* gas-phase dissociation SnCl2(OtBu)⁺ → SnCl(OtBu)⁺ + Cl: ωB97M-V//ωB97X-D3(BJ) (remark: not checked against measurements; the ion is at best metastable) dissociation energy at 0 K 2.79 eV
* TiN(100) (clean surface), reaction Hf(NMe2)4 → C8H23HfN4* + H* (by C-H scission, on the surface's metal atoms; Hf(NMe2)4 = tetrakis(dimethylamido)hafnium) at a full inhibitor layer of acetic acid (bound by AcOH → C2H3O2* + ½ H2; 5.6 per nm²), 1.78 nm² cell: optB88-vdW//r²SCAN+rVV10 (remark: not checked against measurements; from a constrained structure, not a true saddle; its electronic state is in doubt) activation barrier (from the adsorbed state) 3.10 eV
* the gas-phase dissociative electron attachment e⁻ + RuCpH(CO) → RuCp(CO)⁻ + H: r²SCAN-D4//ωB97X-D3(BJ) (remark: not checked against measurements) thermochemical threshold energy at 0 K 1.65 eV
* aqueous cleavage of the Hf-O bond of Hf(OH)3-OTi(OH)3 (a cluster model of doped or mixed HfO2) by HF, 3 further explicit waters, etchant at 1 mol/L, a path on which the metal first binds the new group: r²SCAN-D4/SMD//B3LYP-D4 (remark: this method missed its lab check; includes the metal's uptake of water; the metal may hold too few waters; forms with a further bridge, which can be much lower, were left out) Gibbs energy of the product complex relative to the separated reactants (25 °C) -67.7 kJ/mol
* bare Ru(0001), reaction [C6H17N2Si]* + HfCl4 → Cl* + [C6H17N2Si]HfCl3* at a full inhibitor layer of bis(dimethylamino)dimethylsilane (bound by SiMe2(NMe2)2 → SiC6H17N2* + ½ H2; 1.9 per nm²), 1.57 nm² cell, gas at 10 Pa: transition-state theory on rev-vdW-DF2//r²SCAN+rVV10 (remark: not checked against measurements; from a constrained structure, not a true saddle; the constraint may raise the top; the product can fall back, so it assumes a further step that takes 1 s; with estimated vibrations) log10 of the net rate per site in s⁻¹, ignoring competing reactions (150 °C) -7.0, log10 of the net rate per site in s⁻¹, ignoring competing reactions (250 °C) -8.1, log10 of the net rate per site in s⁻¹, ignoring competing reactions (350 °C) -8.9
* YAl3N4 (Cm, no. 8), cobalt incorporated on the yttrium sublattice, an ordered alloy: DD-RSH-CAM distance from the Co atom to its nearest neighbour, N (charge -1) 2.01 Å, displacement of the Co atom from the lattice site (charge -1) 0.06 Å
* TiSi2 (Fddd), free-standing 1.07 nm thick (001) film, with a the shortest axis and c the longest, 5 atomic layers, with 5.1 N atoms/nm² adsorbed in an ordered layer on the top face, 300 K, current along [1-10]: RPBE on rescaled r²SCAN geometries (remark: not checked against measurements; for the clean film: functionals differ widely on its moments) ratio to the clean film's ballistic conductance (along the same crystal direction) 1.01
* Al (Fm-3m, no. 225), intrinsic-type stacking fault on the (111) plane: PBEsol on r²SCAN geometries fault energy 128 mJ/m²
* atomic Ir adsorbed on Ir(111) precovered with 5.8 CO per nm², 1.03 nm² cell: RPBE//rev-vdW-DF2 (remark: the same calculation in rev-vdW-DF2 missed its lab check on clean surfaces) formation energy (against Ir(s)) 2.01 eV, change in adsorption energy from the clean surface (positive if weaker) 0.30 eV
* near-interface trivalent silicon (two Si back bonds, one O back bond), HfO2/SiO2 bilayer on Si(001), 0.6 Å into the Si from interface 1, the upper (001) face of Si against SiO2, total charge 0, reaction: Si-H + HCl → Si-Cl + H2: HSE06 + transition-state theory with a kT/h prefactor (remark: one path at one site in one model; the products have a lower arrangement; not checked against measurements) log10 of the zero-point-corrected reverse rate per second (at 125 °C) -10.9, log10 of the zero-point-corrected reverse rate per second (at 400 °C) -0.9
* freestanding (110)-oriented tetragonal Hf0.5Zr0.5O2 (P42/nmc) thin film with a thickness of 6 cation layers, indexed on a 3.6 × 3.6 × 5.2 Å cell, Hf and Zr in alternate planes, with 1 × (O replaced by NH) on each face per 26 Å² cell: one-shot HSE06 on r²SCAN+rVV10 orbitals and geometries (remark: not checked against measurements; it may have no barrier to the lower form; sensitive to the arrangement of H; only metastable; the k-mesh can miss a band edge) electron affinity (from the bulk band edge, mean of both faces) 1.69 eV
* AlMe2Cl adsorbed on hydroxylated monoclinic HfO2(-111), with 2.3 terminal OH, 2.3 bridging OH and 2.3 H2O per nm², coverage 0.76 per nm², intact: r²SCAN+rVV10 (remark: a bond of the surface opens) net Bader charge on the adsorbate 0.06 e, vacuum level shift on adsorption 0.17 eV
* CaF2 (Fm-3m), Hf on Ca's site: HSE06 hybrid DFT (remark: a further charge may be stable) highest stable charge 2 e, lowest stable charge -2 e
* Cl on O's site in amorphous In-Ga oxide (In:Ga = 1:1), at an O site originally bonded to Ga at 1.84 Å, Ga at 1.86 Å, In at 2.08 Å: HSE06 (relaxed in HSE06) (remark: a learned potential made the glass; not checked against measurements; one site in one model; includes a lasting rearrangement of the glass) reaction energy of filling the O vacancy (negative if favourable) (from ½Cl2, charge 0 when empty and +1 when filled, Fermi level at the conduction band minimum) -1.67 eV, reaction energy of filling the O vacancy (negative if favourable) (from ½Cl2, charge +2 when empty and +1 when filled, Fermi level at the conduction band minimum) -0.96 eV
* amorphous SiO2 with 4.1 OH per 100 Å² of surface, reaction Mo(CO)6 → Mo(CO)5* + CO at a full inhibitor layer of 1,2,4-triazole (bound by triazole + OH* → C2H2N3* + H2O; 3.4 per nm²), 1.45 nm² cell: r²SCAN+rVV10 (remark: one patch of a glass that a learned potential made; the slab has a lower form) reacting Mo-O distance at the transition state 2.90 Å, reacting Mo-C distance at the transition state 3.66 Å
* 4H-SiC (P6_3mc, no. 186), fluorine incorporated on the carbon sublattice complexed with a carbon vacancy, 4H polytype, charge 0, spin 1/2, on the quasi-cubic site of C and the quasi-cubic site of C, about C1 symmetry, nucleus: Si with 3 C at 1.88 to 1.96 Å and 1 Si at 2.43 Å, 2.96 Å from the atom with the most spin: DD-PBE0 on HSE06 geometries (remark: the isotropic part lacks core polarization) isotropic ²⁹Si hyperfine coupling a -55.4 MHz, axial ²⁹Si hyperfine coupling b (A∥ = a + 2b) -3.19 MHz
* Mn at the Mo(110)/TiN(111) coincidence interface with Ti-terminated TiN, one solute atom per 0.98 nm², matched at 14:13 surface cells, rotated by 0.8°, TiN strained by 0.2% and -2.7%: RPBE (remark: not checked against measurements; an idealized interface, with no sites tried inside the TiN) segregation energy from a substitutional site in bulk Mo (negative if bound) (most stable site) -0.12 eV
* undercoordinated C site (three Si neighbors, one dangling bond) to which F has been added near the boundary between SiO2 and the polar planes of 4H-SiC (model 3), 0.9 Å into the 4H-SiC from interface 2, the C face, (000-1), of 4H-SiC against SiO2: r2SCAN meta-GGA (remark: one site in one model; a lower structure may be missing; a nearby site is lower; a lower state of another sort isn't counted; includes a wider rearrangement of the stack; the same calculation in HSE06 missed its lab check) transition level above valence band of 4H-SiC (0/-2) 2.46 eV
* Al3Sc, type-B ledge (close-packed, with a triangular microfacet as its riser) on the (111)-oriented surface, L12 structure, unreconstructed, one layer high, from the vicinal (332) surface with terraces 13.3 Å wide, second lowest-energy edge termination in PBEsol at midway chemical potentials, whose least coordinated atom is Sc with 7 neighbours, with 0.33 more Sc atoms per period than the crystal and its terraces would have, mean over the Al atoms with 11 neighbours within 3.46 Å: DFT (PBEsol) outward displacement from the bulk site (normal to the vicinal surface) 0.11 Å, mean change in its bond lengths from the bulk 0.8 %
* amorphous Si2N2O slab bearing NH2 (1.7 nm⁻²), OH (3.4 nm⁻²) and NH (3.4 nm⁻²), reaction O-H* + MoCl5 → O-MoCl4* + HCl, 1.18 nm² cell: HSE06-D3(BJ)//r²SCAN+rVV10 (remark: r2SCAN+rVV10 missed its lab check on barriers; its edge-sharing tetrahedra may be unusually reactive; one patch of a glass that a learned potential made; the products lie above the transition state; the saddle may be that of another motion; the slab has a lower form) transition-state energy (relative to the separated reactants) -1.08 eV, largest barrier from a minimum on the path itself 1.11 eV
* conversion of HF and Si(GeH3)(SiH3)2(SiH2OH) to SiH2F(OH) and SiH(GeH3)(SiH3)2 in an aqueous medium, undissociated molecules at 1 mol/L in pure water, no explicit solvent: ωB97M-V/SMD//B3LYP-D4 (remark: checked against only a few measurements; the continuum hydrates HF too weakly) Gibbs energy of reaction at 25 °C -137.3 kJ/mol, electronic energy of reaction -127.2 kJ/mol
* Si4O5N2/Si(001), Si atom (bonded to 3 O at 1.58 to 1.74 Å and 1 N at 1.69 Å; 1.8 Å from the defect's centre; 1.6 Å into the amorphous Si4O5N2 from the interface) at an N vacancy (charge +1; 3.0 Å into the amorphous Si4O5N2 from the interface) in a stack: PBEsol ΔSCF on HSE06 geometries (remark: atoms' shifts narrowly missed their lab check; one small model of the interface; atoms move off their sites; the frozen core made Si's shifts 12% too large in test molecules; includes this model's interface dipole) core-level Si 2p binding-energy shift (relative to the mean line inside the Si without the defect) 3.92 eV, initial-state part of the Si 2p shift (relative to the mean line inside the Si without the defect) 2.27 eV, final-state (screening) part of the Si 2p shift (relative to the mean line inside the Si without the defect) 1.65 eV
* wurtzite-structure GaN containing 16.7 at.% beryllium and 16.7 at.% tin relative to total cations, stress-free, one quasi-random Ga32Be8Sn8N48 cell, uniform polarization reversal through the layered hexagonal structure: HSE06 on r²SCAN+rVV10 geometries computed band gap (at the transition state) 1.6 eV
* the gas-phase dissociative ionization e⁻ + RuOCl3 → RuOCl2 + Cl⁺ + 2 e⁻: B2GP-PLYP-D3(BJ)//ωB97X-D3(BJ) (remark: not checked against measurements; a ground state's spin is unsure) thermochemical threshold energy at 0 K 15.19 eV